compound & space group & case & method & result \\
\hline
TaMo$_{3}$ intermetallic & #71 & - & mBEEF & density of electronic states g(E) within roughly 0.2 eV on either side of the Fermi level 0.466 states/eV per atom; Fermi-surface average of v$_{F}$ 7.768 10⁵ m/s \\
molybdenum cobalt nickel silicide Mo$_{3}$Co$_{2}$NiSi$_{3}$ & #156 & +2% strain along the [1$\bar{1}$00] axis, no transverse cell relaxation & GGA-PBEsol & density of electronic states g(E) within roughly 0.2 eV on either side of the Fermi level 0.607 states/eV per atom; strain energy 4.138 meV/atom; uniaxial stress (tension positive) 4.677 GPa \\
ε-dititanium nitride & - & -1.2% equibiaxial strain in (100) & SG4 & density of electronic states g(E) within roughly 0.2 eV on either side of the Fermi level 0.469 states/eV per atom; strain energy 3.840 meV/atom; average of the two in-plane principal stresses (tension taken as positive) -4.068 GPa \\
CaCrIrGe2 & I-4m2 & - & r²SCAN & density of electronic states g(E) within roughly 0.2 eV on either side of the Fermi level 0.345 states/eV per atom; spin polarization near E$_{F}$ 0.21 %; highest spin magnetic moment among all atomic sites 3.088 Bohr magnetons; orbital moment of the most magnetic element 0.044 Bohr magnetons \\